{"formula": "reaction Ru(cymene)(chd)* → Ru(cyclo[C(C(CH3)2)CHCHC(CH3)CHCH])(chd)* + H* on Ru(0001)", "case": "chd: 1,3-cyclohexadiene, cymene: p-cymene", "xc": "RPBE//rev-vdW-DF2", "transition-state energy relative to the gas-phase reactant [eV]": 1.48}
{"formula": "reaction MoH2Cp2* → MoH2(cyclo[CCHCHCHCH])(Cp)* + H* on Mo(110) precovered with 6.8 O per nm²", "case": "1.75 nm² cell", "xc": "rev-vdW-DF2", "remark": "this method missed its lab check on clean surfaces' barriers", "transition-state energy relative to the gas-phase reactant [eV]": -2.69, "transition-state destabilisation relative to the clean surface, both energies referenced to the gas (positive = less stable) [eV]": 0.98}